When INi (space group F-43m) is calculated with r2SCAN+rVV10, the magnetic moment is 0.43 μB/atom.

We ran DFT-r2SCAN on Ac2N2Pt (space group I4/mmm) and found that its magnetic moment is 0.00 μB/atom.

When BaGe6In2 (space group P2/m) is calculated with DFT-r2SCAN, the magnetic moment is 0.00 μB/atom.

When AlLa3 (space group Pmmn) is calculated with DFT-r2SCAN, the magnetic moment is 0.00 μB/atom.

We ran DFT-r2SCAN on Cs2KO6Os (space group Imm2) and found that its magnetic moment is 0.10 μB/atom.

When PRuV (space group Pnma) is calculated with DFT-r2SCAN, the magnetic moment is 0.00 μB/atom.

When CuRbSe4Y2 (space group Cmcm) is calculated with DFT-r2SCAN, the magnetic moment is 0.00 μB/atom.

We ran DFT-r2SCAN on KLu2SbTe2 (space group P-3m1) and found that its magnetic moment is 0.00 μB/atom.

When F4HgPb (space group I4_1/amd) is calculated with DFT-r2SCAN, the magnetic moment is 0.00 μB/atom.

We ran DFT-PBEsol on SrLaRu4As4 (space group C2/m) and found that its magnetic moment is 0.00 μB/atom.

We ran DFT-r2SCAN on BaFe2P4 (space group I4/mmm) (remark: the magnetic order is undecided) and found that its magnetic moment is 0.00 μB/atom.

When NiAs-type CoSb is calculated with DFT-PBE, the magnetic moment is 0.00 μB/atom.